First-principles data

1. orthorhombic Li<sub>2</sub>ZnSnS<sub>4</sub>(010) surface in Pmn2<sub>1</sub>, No. 31: HSE06, as a correction to r2SCAN+rVV10 ionization energy of the lowest-energy surface (HSE06) 6.41 eV, electron affinity χ calculated with HSE06 3.39 eV